Computed values

Formula, Symmetry, System, Theory, Remark, Result
ordered In0.5Ga0.5As, -, "lattice As atom given an initial recoil energy, zinc blende, CuAu-type order, NN shell 2 Ga + 2 In, N = 144 atoms, 0 K, recoil at ~3° to [-1-1-1] and 2° to the nearest bond, impact parameter 0.1 Å w.r.t. the In atom 2.6 Å ahead, one trajectory, E_recoil = 11.9 eV", PBEsol on r2SCAN geometries, not checked against measurements, max. PE over trajectory frames (perfect lattice taken as zero) 8.55 eV
InP, F-43m, "recoiling P atom, bonded to 4 In, 144-atom cell at 0 K, kicked about 3° off [111], 68° from pointing at a bonded neighbour, on a line that passes 2.2 Å from the In atom 4.4 Å ahead, one trajectory after a recoil of 9.09 eV", r2SCAN molecular dynamics, -, excess potential energy over the defect-free crystal at t = 39.33 fs 6.17 eV; excess potential energy over the defect-free crystal at t = 62.14 fs 8.26 eV; excess potential energy over the defect-free crystal at t = 88.23 fs 8.02 eV; excess potential energy over the defect-free crystal at t = 129.97 fs 7.90 eV; excess potential energy over the defect-free crystal at t = 192.58 fs 7.34 eV; excess potential energy over the defect-free crystal at t = 291.71 fs 7.63 eV
SiC, "P63mc, No. 186", "lattice C atom given an initial recoil energy, 4H polytype, PKA on one of the inequivalent sites with 4 Si nearest neighbors, 192-atom supercell at 0 K, recoil away from a bonded neighbor about 3° off that bond axis, 68° from the closest bond direction, 112° from the c axis, impact parameter 1.6 Å with the Si atom 3.2 Å ahead, single trajectory at a PKA energy of 22.6 eV", RPBE on r2SCAN geometries, not checked against measurements, max. PE over trajectory frames (perfect lattice taken as zero) 17.69 eV
GaSb, "F-43m, No. 216", "lattice Sb atom given an initial recoil energy, PKA coordinated by 4 Ga, 144-atom supercell, 0 K, recoil direction [0.17 -1 0.01], 48° from the direction to a bonded neighbor, impact parameter 1.8 Å with the Ga atom 4.8 Å ahead, single trajectory, PKA energy 15.7 eV", r2SCAN molecular dynamics, -, excess potential energy over the defect-free crystal at t = 78.28 fs 8.45 eV; excess potential energy over the defect-free crystal at t = 120.02 fs 10.87 eV; excess potential energy over the defect-free crystal at t = 172.52 fs 11.35 eV; excess potential energy over the defect-free crystal at t = 255.02 fs 12.76 eV; excess potential energy over the defect-free crystal at t = 382.52 fs 11.33 eV; excess potential energy over the defect-free crystal at t = 577.52 fs 9.83 eV
BN, -, "lattice N atom given an initial recoil energy, hexagonal BN structure, bonded to 3 B, 192-atom cell at 0 K, at r2SCAN+rVV10's lattice, kicked about 3° off [11-20], 33° from pointing at a bonded neighbour, on a line that passes 0.1 Å from the N atom 2.5 Å ahead, one trajectory after a recoil of 32.6 eV", r2SCAN molecular dynamics, -, excess potential energy over the defect-free crystal at t = 2.66 fs 8.33 eV; excess potential energy over the defect-free crystal at t = 3.76 fs 12.28 eV; excess potential energy over the defect-free crystal at t = 5.64 fs 12.86 eV; excess potential energy over the defect-free crystal at t = 7.93 fs 17.81 eV; excess potential energy over the defect-free crystal at t = 11.66 fs 22.58 eV; excess potential energy over the defect-free crystal at t = 17.36 fs 23.37 eV
GaN, "P63mc, No. 186", "lattice N atom given an initial recoil energy, WZ, 4 bonds to Ga, 192-atom cell, 0 K, knock-on ≈3° off [11-20], 38° from head-on with a bonded atom, impact parameter b = 0.2 Å to N 3.2 Å ahead, E_PKA = 15.7 eV, single run", PBEsol on r2SCAN geometries, not checked against measurements, max. PE over trajectory frames (perfect lattice taken as zero) 12.20 eV